Computed values

Within r2SCAN+rVV10 with HSE06 band edges, orthorhombic SrGd2O4(100) with a cubic ZrO2(111) overlayer (remark: 4f levels left out) is found to have a valence offset (film less substrate) of -1.36 eV and a conduction offset (film less substrate) of -1.45 eV.
rhombohedral MgCN2(01-12) with an orthorhombic CsO(011) overlayer was studied in r2SCAN+rVV10 with HSE06 band edges, where its valence offset (film less substrate) equals 3.24 eV and its conduction offset (film less substrate) equals 1.44 eV.